Calculated properties

With r2SCAN, we obtain for SrRhCu2Ga4 [R-3m] an orbital-resolved DOS at E_F for Sr 4d (eV⁻¹ per Sr atom) of 0.26, an orbital-resolved DOS at E_F for Rh 4d (eV⁻¹ per Rh atom) of 0.51, an orbital-resolved DOS at E_F for Cu 3d (eV⁻¹ per Cu atom) of 0.11, an orbital-resolved DOS at E_F for Ga 4s (eV⁻¹ per Ga atom) of 0.043 and an orbital-resolved DOS at E_F for Ga 4p (eV⁻¹ per Ga atom) of 0.30. With r2SCAN, we obtain for AuCu₂Ni [I4/mmm, no. 139] a Cu quadrupolar coupling constant C_Q (absolute value) of 4.94 MHz and a highest-frequency Cu NQR line of 2.47 MHz.